formula & symmetry & system & theory & result \\
\hline
Ba5Sn & P4/mmm & on the lattice of Ba5Ga & PBEsol & shear modulus (Hill average) 7.54 GPa; Young's modulus (Hill average) 18.67 GPa; elastic constant C11 25.20 GPa; elastic constant C12 2.44 GPa; elastic constant C13 9.17 GPa; elastic constant C33 15.39 GPa \\
KRbNaHoF6 & P4/nmm & - & B3LYP & calculated band gap 6.52 eV \\